DFT results

Calculations on the Σ77 (645)[11-2] symmetric tilt grain boundary in fcc Cu with r²SCAN (remark: this method missed its lab check) yield a grain boundary formation energy of 0.801 J m-2 and a V_xs/A of 0.23 Å.